The band of the Si-O stretch of OH bonded to Ru and Si (one mode per cell) at the reacting site before the step O-H* + O-Ru(EtCp)* → (O)2Ru* + EtCpH (earlier: Ru(EtCp)(dmpd) binds at O-H and loses dmpd as Hdmpd; dmpd = 2,4-dimethylpentadienyl) on a-SiO2 surface at a coverage of 4.1 OH/nm² (1.5 nm² cell) was studied in PBEsol (remark: not checked against measurements; one small patch, and a learned potential made the glass; rough, from few k-points), where its in-plane IR intensity per cell (x + y) equals 250 km/mol. Within r²SCAN on r²SCAN+rVV10 geometries, a surface O atom (bonded to Hf, and to Zr of the adsorbate; level with the adsorbate-free surface's top heavy atom) beside the adsorbed product of the step O-H* + ZrCp(NMe2)3 → O-Zr(C5H5)(NMe2)2* + HNMe2 on a-HfO2 with OH coverage of 6.7 nm⁻² (coverage 0.84 per nm²) (remark: one small patch, and a learned potential made the glass; the product may have lower forms) is found to have a Q_Bader of O (ground state) of -1.22 e and an atoms-in-molecules (AIM) charge on O with the core vacancy present and its charge counted of -0.74 e.